ScRuSn (space group Cmcm) | r2SCAN meta-GGA | unscreened plasma energy of free electrons 3.92 eV | least unscreened plasma energy over polarisations 3.80 eV | lowest plasmon 14.61 eV | sunlight absorbed by an opaque piece 47 % | daylight through a 10 nm film 21 % | width of hyperbolic range 0.00 eV
tetragonal FeNiRh (space group #107) | r2SCAN meta-GGA | unscreened plasma energy of free electrons 5.24 eV | least unscreened plasma energy over polarisations 5.13 eV | plasmonic quality −ε1/ε2 at 633 nm 0.22 | sunlight absorbed by an opaque piece 36 % | daylight through a 10 nm film 16 % | width of hyperbolic range 0.00 eV
cubic ZrNiRuIn (space group #216) | r2SCAN meta-GGA | unscreened plasma energy of free electrons 3.60 eV | lowest plasmon 14.22 eV | sunlight absorbed by an opaque piece 48 % | daylight through a 10 nm film 21 % | mean interband ε2 from 800 to 2500 nm 28
tetragonal CaHfIr₂Al (space group #119) | r2SCAN meta-GGA | unscreened plasma energy of free electrons 3.73 eV | least unscreened plasma energy over polarisations 3.53 eV | lowest plasmon 15.35 eV | sunlight absorbed by an opaque piece 48 % | daylight through a 10 nm film 30 % | width of hyperbolic range 0.00 eV